Computed values

r2SCAN run on AgBiF4 (P4/mmm), (001) surface, ending in half a plane of Ag over 2 F finished: isotropic surface stress f (tensile positive) = -0.4 N/m
r2SCAN run on Mo2N (P6_3/mmc, hexagonal), (10-10) surface plane, Mo2N-terminated, with Mo2N beneath finished: isotropic surface stress f (tensile positive) = 2.0 N/m